First-principles data

r2SCAN + SOC run on PtCoHf2 (Cmcm, No. 63) finished: anisotropy constant K = 0.12 MJ/m³, magnetocrystalline anisotropy energy = 0.054 meV per magnetic atom
r2SCAN + SOC run on LaHf2Fe9 (R-3m) finished: anisotropy constant K = 1.90 MJ/m³, magnetocrystalline anisotropy energy = 0.24 meV per magnetic atom, magnetocrystalline anisotropy field μ₀H_A = 3.9 T, κ (magnetic hardness) = 1.27, theoretical limit of the magnetic energy product (BH)_max = 296 kJ/m³
r2SCAN + SOC run on Zn4CoBa2 (I4/mmm, No. 139) finished: anisotropy constant K = 0.0025 MJ/m³, magnetocrystalline anisotropy energy = 0.0030 meV per magnetic atom
r2SCAN + SOC run on In2TaTi5 (I4/mmm, No. 139) finished: anisotropy constant K = 0.58 MJ/m³, magnetocrystalline anisotropy energy = 0.53 meV per magnetic atom
r2SCAN + SOC run on orthorhombic CoMnSi (Pnma, No. 62) finished: anisotropy constant K = 0.0058 MJ/m³, magnetocrystalline anisotropy energy = 0.0007 meV per magnetic atom
r2SCAN + SOC run on C8H12MnN10O2 (Cc) finished: anisotropy constant K = 0.0028 MJ/m³, magnetocrystalline anisotropy energy = 0.0056 meV per magnetic atom
r2SCAN + SOC run on Ni2Co7 (P-31m, No. 162) finished: anisotropy constant K = 0.52 MJ/m³, magnetocrystalline anisotropy energy = 0.035 meV per magnetic atom, magnetocrystalline anisotropy field μ₀H_A = 0.76 T, κ (magnetic hardness) = 0.47, theoretical limit of the magnetic energy product (BH)_max = 587 kJ/m³
r2SCAN + SOC run on Sc3Zr3MnBi2 (P-62m) finished: anisotropy constant K = 0.42 MJ/m³, magnetocrystalline anisotropy energy = 0.55 meV per magnetic atom
r2SCAN + SOC run on NbCo2Rh (P4/mmm) finished: anisotropy constant K = 0.79 MJ/m³, magnetocrystalline anisotropy energy = 0.13 meV per magnetic atom, magnetocrystalline anisotropy field μ₀H_A = 4.9 T, κ (magnetic hardness) = 2.48, theoretical limit of the magnetic energy product (BH)_max = 32 kJ/m³
r2SCAN + SOC run on PtFeMn6 (P4/mmm, No. 123) finished: anisotropy constant K = 1.06 MJ/m³, magnetocrystalline anisotropy energy = 0.11 meV per magnetic atom, magnetocrystalline anisotropy field μ₀H_A = 2.6 T, κ (magnetic hardness) = 1.13, theoretical limit of the magnetic energy product (BH)_max = 209 kJ/m³
r2SCAN + SOC run on CsVS2O8 (P-3, No. 147) finished: anisotropy constant K = -0.097 MJ/m³, magnetocrystalline anisotropy energy = -0.11 meV per magnetic atom
r2SCAN + SOC run on GaCoSc (P6_3/mmc, No. 194) finished: anisotropy constant K = 0.29 MJ/m³, magnetocrystalline anisotropy energy = 0.085 meV per magnetic atom
r2SCAN + SOC run on CoMnY2Si2 (P-4m2, No. 115) finished: anisotropy constant K = 0.42 MJ/m³, magnetocrystalline anisotropy energy = 0.14 meV per magnetic atom, magnetocrystalline anisotropy field μ₀H_A = 3.9 T, κ (magnetic hardness) = 2.70, theoretical limit of the magnetic energy product (BH)_max = 14 kJ/m³
r2SCAN + SOC run on TiV3Fe4 (P4/mmm) finished: anisotropy constant K = -0.0084 MJ/m³, magnetocrystalline anisotropy energy = -0.0008 meV per magnetic atom
r2SCAN + SOC run on Cu2FeAl (P4/mmm) finished: anisotropy constant K = 0.39 MJ/m³, magnetocrystalline anisotropy energy = 0.12 meV per magnetic atom
r2SCAN + SOC run on CoFe2 (Cmcm, No. 63) finished: anisotropy constant K = 0.012 MJ/m³, magnetocrystalline anisotropy energy = 0.0009 meV per magnetic atom
r2SCAN + SOC run on Pd2V (Immm, No. 71) finished: anisotropy constant K = 0.34 MJ/m³, magnetocrystalline anisotropy energy = 0.093 meV per magnetic atom
r2SCAN + SOC run on Ti2FeGa (P4/mmm) finished: anisotropy constant K = -0.017 MJ/m³, magnetocrystalline anisotropy energy = -0.0060 meV per magnetic atom
r2SCAN + SOC run on Ni9MgCa2 (R-3m, No. 166) finished: anisotropy constant K = 0.45 MJ/m³, magnetocrystalline anisotropy energy = 0.051 meV per magnetic atom, magnetocrystalline anisotropy field μ₀H_A = 4.7 T, κ (magnetic hardness) = 3.11, theoretical limit of the magnetic energy product (BH)_max = 12 kJ/m³
r2SCAN + SOC run on PtCoFe2 (P4/mmm, No. 123) finished: anisotropy constant K = -2.31 MJ/m³, magnetocrystalline anisotropy energy = -0.24 meV per magnetic atom
r2SCAN + SOC run on Pd3NiV2 (Pmm2, No. 25) finished: anisotropy constant K = 0.055 MJ/m³, magnetocrystalline anisotropy energy = 0.014 meV per magnetic atom
r2SCAN + SOC run on FeWTa6 (I4/mmm, No. 139) finished: anisotropy constant K = 0.051 MJ/m³, magnetocrystalline anisotropy energy = 0.043 meV per magnetic atom
r2SCAN + SOC run on Rh4FeTi5 (P4/mmm, No. 123) finished: anisotropy constant K = 0.042 MJ/m³, magnetocrystalline anisotropy energy = 0.038 meV per magnetic atom
r2SCAN + SOC run on Mn2Pd3Pt3 (Pmmm) finished: anisotropy constant K = 0.23 MJ/m³, magnetocrystalline anisotropy energy = 0.086 meV per magnetic atom
r2SCAN + SOC run on Co2TiMg (P4/mmm, No. 123) finished: anisotropy constant K = -0.63 MJ/m³, magnetocrystalline anisotropy energy = -0.11 meV per magnetic atom
r2SCAN + SOC run on Pd5NiSe (P4/mmm, No. 123) finished: anisotropy constant K = 0.055 MJ/m³, magnetocrystalline anisotropy energy = 0.037 meV per magnetic atom
r2SCAN + SOC run on Y3TiFe8 (R3m) finished: anisotropy constant K = 0.014 MJ/m³, magnetocrystalline anisotropy energy = 0.0018 meV per magnetic atom
r2SCAN + SOC run on PtNi4Y (Cmmm, No. 65) finished: anisotropy constant K = 0.27 MJ/m³, magnetocrystalline anisotropy energy = 0.035 meV per magnetic atom
r2SCAN + SOC run on Ni4IrCu (C2/m) finished: anisotropy constant K = 1.98 MJ/m³, magnetocrystalline anisotropy energy = 0.17 meV per magnetic atom, magnetocrystalline anisotropy field μ₀H_A = 8.9 T, κ (magnetic hardness) = 2.82, theoretical limit of the magnetic energy product (BH)_max = 62 kJ/m³
r2SCAN + SOC run on V3GaN (Cmcm) finished: anisotropy constant K = 0.098 MJ/m³, magnetocrystalline anisotropy energy = 0.012 meV per magnetic atom
r2SCAN + SOC run on NaLiTcF6 (P-31c) finished: anisotropy constant K = 0.92 MJ/m³, magnetocrystalline anisotropy energy = 0.65 meV per magnetic atom, magnetocrystalline anisotropy field μ₀H_A = 7.5 T, κ (magnetic hardness) = 3.49, theoretical limit of the magnetic energy product (BH)_max = 19 kJ/m³
r2SCAN + SOC run on TiScAs2 (R-3m, No. 166) finished: anisotropy constant K = -0.048 MJ/m³, magnetocrystalline anisotropy energy = -0.023 meV per magnetic atom